{"compound": "polar orthorhombic (Pca21) HfO2 with Sc on 12.5% of the cation sites and compensating vacancies on 3.12% of the O sites", "system": "(001) film at -2% biaxial strain, one quasi-random Hf28Sc4O62 cell, uniform polarization reversal through the tetragonal structure", "method": "DFT (LDA)", "remark": "not checked against measurements; the tetragonal structure is distorted", "switching barrier [meV per formula unit]": 46.3, "energy of the reversed state relative to the start, with the dopants left in place [meV per formula unit]": 24.4, "spontaneous polarization (half the charge switched along c) [μC/cm²]": 47.7}
{"compound": "SiHCl3* → SiHCl2* + Cl* on I-precovered, Si-terminated TaSi2(10-12) (6.5 I/nm²)", "system": "cell cross-section 1.53 nm^2", "method": "optB88-vdW//rev-vdW-DF2", "remark": "the same calculation in rev-vdW-DF2 missed its lab check on clean surfaces' barriers; the surface itself rearranges; an adsorbed state may be short-lived; the layer rearranges into a higher form than its reference, and a lower one may exist; the search may have missed a lower arrangement of the layer", "activation barrier from the adsorbed reactant [eV]": 2.95}
{"compound": "bare α-Fe2O3(01-12)", "system": "reaction Fe(OCH3)* + CH3OH(g) → Fe(OCH3)2* + H* (on O) at a top Fe atom (originally bonded to 5 O), 1.35 nm² cell", "method": "HSE06-D3(BJ)//r2SCAN+rVV10", "remark": "not checked against measurements", "reaction energy of the ligand's uptake [eV]": -0.71}
{"compound": "bare Al(111)", "system": "ordered monolayer of the amine C6H7N (R-NH2 → RNH2*, R = phenyl), 4.15 molecules per nm², 2 per cell", "method": "optB88-vdW on rev-vdW-DF2 geometries", "remark": "this kind of calculation missed its lab check; such changes were mostly too negative; noisy by about 0.05 eV; a thicker slab binds a little more weakly; not every molecule is bonded to the surface", "change in work function on coating [eV]": -1.41}